DFT results

r2SCAN run on WAl12 [Im-3] finished: mean Bader basin volume (W) = 40.7 Å³, mean Bader basin volume (Al) = 14.5 Å³